Simulation summary

## TiH2⁻ formation by electron attachment to gas-phase Ti(O)H2 with loss of a neutral oxygen atom
ωB97M-V//ωB97X-D3(BJ) results
remark: not checked against measurements; unsure, as CCSD(T) disagrees; a ground state's spin is unsure
E_th (thermochemical, 0 K): 6.18 eV

## the aqueous cleavage of the Ga-O bond of Ga(OH)2(H2O)-OGa(OH)2(H2O) (a cluster model of Ga2O3) by HF with H3O⁺, 3 further explicit waters, etchant at 1 mol/L, its parts already together, a path on which the metal first binds the new group
ωB97M-V/SMD//B3LYP-D4 results
remark: this method missed its lab check; the metal has fewer neighbors than in many solids, so may react far more easily than its film; the metal may hold too few waters; ωB97M-V's barriers on metals are below measured ones; forms with a further bridge, which can be much lower, were left out
free energy of activation ΔG_act (25 °C, max. rise from reactants or any prior minimum): 51.1 kJ mol⁻¹
log10 of the pseudo-first-order Eyring rate constant per bond in s⁻¹ at 25 °C and 1 mol/L preassociated etchant: 3.8

## dissociative electron attachment to gas-phase Ta(SH)2 forming SH⁻ and Ta(SH)
ωB97M-V//ωB97X-D3(BJ) results
remark: not checked against measurements; a ground state's spin is unsure
E_th (thermochemical, 0 K): 1.73 eV

## post-reactive complex for WOF4 + Si2H6 → WO(SiH3)F3 + SiH3F (silylation, gas phase), S = 0
PW6B95-D3(BJ)//ωB97X-D3(BJ) results
remark: not checked against measurements
ΔH_298 with respect to the isolated reactants: -26.8 kJ mol⁻¹